Simulation summary

With GGA-PBEsol, we obtain for Mg3La2Pd2 (C2/m) an elastic Debye temperature of 241.8 K.

With r2SCAN meta-GGA, we obtain for C$_{\mathrm{N}}$ in AlGa$_{3}$N$_{3}$P (R3m) (1 out of 12) a substitution energy of 2.95 eV.

With GGA-PBEsol, we obtain for the (110) surface plane of Ti$_{2}$FeCoSb$_{2}$ (titanium iron cobalt antimonide) (I$\bar{4}$2d) (d$_{slab}$ = 6.2 Å) a calculated band gap of 0.00 eV.

Calculations on the (110) surface plane of Ru$_{2}$IrSi$_{3}$ (ruthenium iridium silicide) (P4/mmm) (d$_{slab}$ = 4.2 Å) with HSE06 hybrid DFT (remark: doubtful: it includes the strain energy of another functional's geometry) yield a surface energy of 1.54 J/m2.

Calculations on ScGaO$_{3}$ (scandium gallium oxide) (R$\bar{3}$) with r2SCAN meta-GGA yield a volume of 10.8 Å³/atom.

Calculations on In$_{\mathrm{Sn}}$ in VSnO$_{2}$ (vanadium tin oxide) (R$\bar{3}$m) (1 out of 7) with HSE06 hybrid DFT (remark: doubtful: the cell isn't fully relaxed) yield a density of states within about 0.4 eV of the Fermi level of 0.078 states/eV per atom, a spin polarisation near the Fermi level of 1.63 %, a net spin moment of the cell of 13.9 μB and a largest spin moment on one atom of 1.692 μB.

Calculations on the (110) surface plane of Cs$_{2}$SrZn$_{2}$S$_{4}$ (cesium strontium zinc sulfide) (C2/m) (d$_{slab}$ = 11.8 Å) with HISS yield an ionization potential of 5.91 eV.

With r²SCAN+D3(BJ), we obtain for Ta substituting for Sn (site 4 of 4) in Sn4S6SeTe (P3m1) (1 in 16) a lattice constant a of 3.729 Å, a lattice constant c of 24.26 Å, a mean distance from the doped site to its 6 nearest neighbours of 2.488 Å and a change in volume per atom of -0.364 %.

With HSE06 hybrid DFT, we obtain for the (001) surface plane of UTcC$_{2}$ (uranium technetium carbide) (Pnma) (d$_{slab}$ = 11.0 Å) (remark: doubtful: it includes the strain energy of another functional's geometry) a surface energy of 2.86 J/m2.

With HSE06 hybrid DFT, we obtain for Al2AsSb (Cm) a density of states within about 0.4 eV of the Fermi level of 0.243 states/eV per atom.

With EAM (force field), we obtain for Ag3Cu4 (I4/mmm) a volume of 14.0 Å³/atom.

With r2SCAN meta-GGA, we obtain for neutral V$_{\mathrm{Bi}}$ (site 1 of 3) in Y$_{4}$SbBi$_{3}$ (P2/c) (32-atom simulation cell) (remark: doubtful: the average over energy may be far from the value at the Fermi level itself, and can even change the other way) a density of states within about 0.4 eV of the Fermi level of 0.217 states/eV per atom.

Calculations on Li$_{\mathrm{Ni}}$ in Rh-Pt-Ni compound Rh$_{2}$PtNi (P4/mmm) (1 out of 8) with r2SCAN meta-GGA yield a density of states within about 0.4 eV of the Fermi level of 1.118 states/eV per atom, a spin polarisation near the Fermi level of -32.89 %, a net spin moment of the cell of 15.99 μB and a largest spin moment on one atom of 1.050 μB.

Calculations on KLiNb$_{2}$O$_{6}$ (potassium lithium niobium oxide) (R3) with r2SCAN meta-GGA yield an electron effective mass of 1.08 m_e.

Calculations on PdPt$_{2}$Sb$_{2}$ (palladium platinum antimonide) (R$\bar{3}$m) with HSEsol yield a calculated band gap of 0.00 eV.

Calculations on Pd$_{\mathrm{Ni}}$ in Co$_{2}$NiB (cobalt nickel boride) (C2) (1 out of 8) with GGA-PBEsol yield a substitution energy of 0.83 eV.

With HISS, we obtain for the Sc-Au-Cu-Ga compound Sc$_{4}$Au$_{2}$CuGa (R$\bar{3}$m) a density of states within about 0.4 eV of the Fermi level of 0.440 states/eV per atom.

Calculations on the Sc-Hf-Cu compound Sc$_{3}$HfCu$_{2}$ (P4/mmm) with GGA-PBEsol yield a formation energy of -0.16 eV/atom.

With HSE06 hybrid DFT, we obtain for the (110) surface plane of Sc-Rh-Ni compound Sc$_{3}$RhNi$_{2}$ (P4/mmm) (d$_{slab}$ = 4.4 Å) (remark: doubtful: it includes the strain energy of another functional's geometry) a surface energy of 1.39 J/m2.

Calculations on La2SnO5 (Pbam) with r2SCAN meta-GGA yield a bulk modulus of 160 GPa.

Calculations on an yttrium nickel borocarbide(100) slab (I4/mmm) (d$_{slab}$ = 5.3 Å) with r2SCAN meta-GGA yield a surface energy of 2.37 J/m2.

Calculations on the (100) surface of InAl4Sb5 (I-4) (19.7 Å film) with HSE06 hybrid DFT yield a calculated smallest direct gap of 0.924 eV.

With r2SCAN meta-GGA, we obtain for Lu2TaNbO8 (C2) a volume of 11.9 Å³/atom.

With rMS-RPBEl, we obtain for Si substituting for Ga (site 3 of 3) in La2IrPt3Ga4 (C222) (1 in 12) a density of states within about 0.4 eV of the Fermi level of 0.545 states/eV per atom.